Computed values

* Si: the Si(001) surface with 1 C and 2 O added, structure 8f7f2d: PBEsol energy from the start -0.26 eV